First-principles data

At the AM05 level, orthorhombic Cr$_{3}$MnRuV$_{3}$ [Pmmm] (remark: doubtful: it includes the strain energy of another functional's geometry) shows an energy of mixing from V4Cr3Ru and Mn4Cr3Ru in the Pmmm structure of -36.89 meV/atom. According to r²SCAN, orthorhombic Cr$_{3}$Mn$_{2}$RuV$_{2}$ [Pmmm] (remark: doubtful: the cell and its end members may not have kept one structure) has an energy of mixing from V4Cr3Ru and Mn4Cr3Ru in the Pmmm structure of -27.18 meV/atom. At the r²SCAN level, Mn3VCr3Ru [Pmmm] (remark: doubtful: the cell and its end members may not have kept one structure) shows an energy of mixing from V4Cr3Ru and Mn4Cr3Ru in the Pmmm structure of -7.637 meV/atom.